Calculated properties

gaseous [Y(NEtMe)3]2 / PBE0-D3(BJ) / shortest center-to-ligand Y-N distance 2.146 Å / largest Y-N separation between central Y and a ligand N 2.398 Å / IAO atomic charge at the Y center 1.21 e / Q$_{Bader}$ of the central Y 2.09 e / distance between the two central atoms 3.519 Å
gaseous Y(NH2)3⁺, doublet, cation of: triamidoyttrium / ωB97X-D3(BJ) / smallest yttrium–nitrogen internuclear separation (central atom to ligand) 2.075 Å / maximum Y–N distance (central atom to ligand) 2.209 Å / min ∠N-Y-N 72 degrees / largest N–Y–N bond angle 108 degrees
gaseous Y(iPr-amd)3, iPr-amd: N,N'-diisopropylacetamidinato / PBE0-D3(BJ) / shortest center-to-ligand Y-N distance 2.342 Å / largest Y-N separation between central Y and a ligand N 2.369 Å / IAO atomic charge at the Y center 1.29 e / Q$_{Bader}$ of the central Y 2.23 e